Computed values

w-AlN, (Ti<sub>Al</sub>–Y<sub>Al</sub>) defect complex, charge 0, spin 1/2, about Cs symmetry, nucleus: N with 2 Al at 1.84 Å, 1 Ti at 2.01 Å and 1 Y at 2.16 Å, 2.01 Å from the atom with the most spin
functional: PBEsol on HSE06 geometries
¹⁴N isotropic hyperfine coupling constant: -3.18 MHz
dipolar hyperfine coupling T of ¹⁴N (A∥ = A<sub>iso</sub> + 2T): 1.89 MHz
C<sub>Q</sub>(¹⁴N): -1.25 MHz
spin density integrated over the atom's Voronoi cell: 0.050 electrons